Simulation summary

* bare Co(0001) slab, surface Co atom (bonded to H and 9 Co, and to N of the adsorbate; 0.2 Å above the adsorbate-free surface's top heavy atom) beside the adsorbed product of the step NMe2* → MeN=CH2* + H* (earlier: NMe2 is adsorbed alone), coverage 1.19 per nm²: r2SCAN ΔSCF on r2SCAN+rVV10 geometries (remark: its lab check passed, but had no case like this; the product may have lower forms; about the mean of a spin-split line) Co 2p3/2 binding energy shift relative to the substrate peak 0.02 eV, initial-state component of the Co 2p3/2 binding energy shift with respect to the substrate line -0.10 eV, final-state (screening) contribution to the Co 2p3/2 binding energy shift from the substrate line 0.12 eV